Computed values

Within HISS, CuRh3 in I4/mmm is found to have a Debye temperature from elastic constants of 446.8 K. Within GGA-PBEsol, Y3Rh2Ag in P4/mmm (under biaxial strain of +0.75% in the (001) plane) is found to have a V/N of 20.7 Å³ per atom. Cu3PSSe3 in Cm was studied in r²SCAN, where its V/N equals 19.6 Å³ per atom. Within r²SCAN, K2BrCl in Cmmm is found to have a V/N of 48.3 Å³ per atom. Within r²SCAN, NiAs-type BeSe is found to have a calculated band gap E_g of 0.75 eV. As measured, BeSe (F-43m) has a band gap of 4.0 eV. Within HSE, Ag4Zn2Al in Cmmm (remark: doubtful) is found to have an electronic density of states near the Fermi level (within about 0.2 eV) of 0.247 states/eV per atom. Within r²SCAN, Ta2Nb2Pt in Cm (remark: without LO-TO splitting) is found to have a highest optical phonon frequency at Γ of 237 cm^-1. CsN3 in R-3m was studied in G0W0+BSE, where its electron–hole binding energy of the lowest direct excitonic state equals 3.508 eV, its first bright exciton energy E_X equals 5.692 eV and its refractive index at 589 nm including excitonic effects equals 1.555.